According to DFT (r2SCAN), VGaF3 (space group Pm-3m) (-2% biaxial strain in the (001) plane) has a total magnetic moment per atom of 0.0 μB per atom.
According to PET-OMAD-S (machine-learned potential), NbPt5Cu2 (space group I4/mmm) has a bulk modulus B of 222 GPa.
According to DFT-PBEsol, NiAl2 (space group C2/m) (+0.75% biaxial strain in the (100) plane) has a volume of 13 A^3/atom.
At the PET-OMat-S (machine-learned potential) level, pseudowollastonite-type strontium metasilicate (uniaxially strained by -1.2% along [010]) shows an E_strain of 0.533 meV/atom and a stress along the uniaxial loading direction (positive for tension) of -0.927 GPa.
According to DFT (r2SCAN), HgCd5S4Te2 (space group P3m1) has a mass per unit volume of 5.552 g/cc, a mean nearest-neighbour (NN) spacing of 2.616 angstrom, a cell parameter a of 4.327 angstrom, a lattice parameter c of 21.14 angstrom and a ⟨d⟩ from the Hg site to its 4 NNs of 2.721 angstrom.
According to SevenNet-l3i5 (machine-learned potential), CdHg3Zn3Te7 (space group R3m) ((0001) plane strained biaxially by -2.4%) has a volume of 33 A^3/atom.
According to DFT-PBEsol, Pd2Cd (space group P63/mmc) has a ΔH_f of -0.3 eV per atom.
According to DFT (r2SCAN), Ca2Au5Al2 (space group P4/mmm) (remark: doubtful) has a mean density of states in a window of roughly ±0.2 eV centred on E_F of 0.419 states/eV per atom.
At the BEEF-vdW level, ReSSe (space group Cm) (remark: doubtful: it includes the strain energy of another functional's geometry) shows a ΔH_f of -0.2 eV per atom.
According to mTASK, Y2Co6Al3B (space group P-6m2) (remark: doubtful) has a total magnetic moment per atom of 0.5 μB per atom.
According to PBEsol+DMFT, BaRh2Sn (space group P63/mmc) ((10-10) plane strained biaxially by -3%) has a largest long-lived d-shell local moment in the paramagnetic state of 0.061 μB, a largest unscreened (instantaneous) d-shell local moment of 1.091 μB and a quasiparticle mass enhancement factor m*/m_b of 1.139.
At the hybrid DFT (HSE06) level, Mg2AsBiO6 (space group R3) shows an electron effective mass m* of 0.70 mₑ.